Computed values

[DFT-PBE] chalcopyrite CuGaTe2 (space group I-42d), (110) surface, 8.6 Å film: computed lowest direct bandgap = 0.973 eV [experimental value: bulk CuGaTe2 (chalcopyrite, I-42d): band gap 1.23 eV]